intermetallic PtCu5Al4 [P3m1] (-1.2% isotropic strain within the (0001) plane) was studied in BLYP (remark: doubtful), where its density of states within about 0.2 eV of the Fermi energy equals 0.287 states/eV per atom.

Within r2SCAN+D3(BJ), iridium oxide (IrO2) [R-3m] is found to have a density of states within about 0.2 eV of the Fermi energy of 0.851 states/eV per atom and an average Fermi velocity of 2.416 10⁵ m/s.

cadmium tin telluride (CdSnTe2) [P4/mmm] (using the PbSnTe2 cell parameters) was studied in GAM, where its density of states within about 0.2 eV of the Fermi energy equals 0.312 states/eV per atom, its average Fermi velocity equals 4.522 10⁵ m/s, its G_VRH equals 12.51 GPa, its polycrystalline Young's modulus (Hill) equals 30.75 GPa, its elastic stiffness constant C11 equals 36.92 GPa and its elastic stiffness constant C12 equals 8.04 GPa.

CrFe5Al2 [I4/mmm] (+2.4% uniaxial strain along [001], other dimensions held) was studied in DFT-PBEsol, where its density of states within about 0.2 eV of the Fermi energy equals 0.932 states/eV per atom, its spin polarization near E_F equals 32.96 %, its highest spin moment of any atom equals 2.241 Bohr magnetons, its magneto-crystalline anisotropy energy per atom (positive values indicate an easy axis) equals 0.006 meV atom⁻¹, its MAE per unit volume (positive for easy-axis anisotropy) equals 0.090 MJ/m³ and its orbital magnetic moment μ_L of the most magnetic species equals 0.022 Bohr magnetons.

titanium tantalum vanadium carbide (TiTa2VC3) [R3m] was studied in DFT-r2SCAN, where its density of states within about 0.2 eV of the Fermi energy equals 0.629 states/eV per atom.

Within DFT (LDA), Ba2CuO2Cl2 [I4/mmm] is found to have a density of states within about 0.2 eV of the Fermi energy of 0.132 states/eV per atom.

intermetallic RhNiCuAl [Pmmm] was studied in revTPSS, where its density of states within about 0.2 eV of the Fermi energy equals 0.436 states/eV per atom and its average Fermi velocity equals 3.366 10⁵ m/s.

Within DFT (LDA), Hf2ZrTiSi4 [Pm] (-4.5% uniaxial strain along [100]) is found to have a density of states within about 0.2 eV of the Fermi energy of 0.256 states/eV per atom.

Within LAK, GaGeSb [P-3m1] is found to have a density of states within about 0.2 eV of the Fermi energy of 0.043 states/eV per atom.

Nb2MoCu [P4/mmm] was studied in DFT-r2SCAN, where its density of states within about 0.2 eV of the Fermi energy equals 0.803 states/eV per atom and its average Fermi velocity equals 3.620 10⁵ m/s.

Within DFT-r2SCAN, intermetallic Rh8Ga [I4/mmm] (remark: doubtful) is found to have a density of states within about 0.2 eV of the Fermi energy of 1.503 states/eV per atom.

Within DFT (LDA), ZrFe5B2 [Immm] (no spin) is found to have a density of states within about 0.2 eV of the Fermi energy of 1.513 states/eV per atom and a relative energy vs. the run started from ferromagnetic order of 76.21 meV per Fe atom.

intermetallic Ti2FeCu [P4/mmm] was studied in r2SCAN-L, where its density of states within about 0.2 eV of the Fermi energy equals 0.963 states/eV per atom and its average Fermi velocity equals 2.398 10⁵ m/s.

hafnium niobium germanide (Hf2NbGe2) [P4/mbm] was studied in DFT-PBEsol, where its density of states within about 0.2 eV of the Fermi energy equals 0.419 states/eV per atom, its G_VRH equals 101.4 GPa, its polycrystalline Young's modulus (Hill) equals 251.3 GPa, its elastic stiffness constant C11 equals 302.0 GPa, its elastic stiffness constant C12 equals 101.2 GPa and its elastic stiffness constant C13 equals 103.5 GPa.

Co6BSiGe [P-6] (NM calculation) was studied in DFT-PBEsol, where its density of states within about 0.2 eV of the Fermi energy equals 1.607 states/eV per atom and its energy difference ΔE relative to the calculation started from ferromagnetic (FM) order equals 32.94 meV per Co atom.

MoW2S4Se2 [P-3m1] was studied in DFT (LDA), where its density of states within about 0.2 eV of the Fermi energy equals 0.430 states/eV per atom.